DFT results

DFT (r2SCAN) predicts that In2 Si2 Sn3 (space group P1) has a volume per atom of 29 Å³/atom.

DFT (r2SCAN) predicts that Ba1 Co1 Ga1 N2 (space group I4/mmm) has a volume per atom of 17 Å³/atom.

r2SCAN+rVV10 predicts that C5 Cu1 (space group P-3m1) has a volume per atom of 7 Å³/atom.

r2SCAN+rVV10 gives F6 Sb1 Sc1 (space group Cc) a volume per atom of 15 Å³/atom.

DFT (r2SCAN) predicts that B4 Mo4 Ru1 (space group C2/m) has a volume per atom of 11 Å³/atom.

r2SCAN+U gives Mn2 Ni1 O10 Sb2 (space group P42/mnm) a volume per atom of 10 Å³/atom.

r2SCAN+rVV10 gives N2 O7 W1 (space group P-1) a volume per atom of 13 Å³/atom.

r2SCAN+rVV10 predicts that Ag1 As1 Ga2 (space group P4/mmm) has a volume per atom of 18 Å³/atom.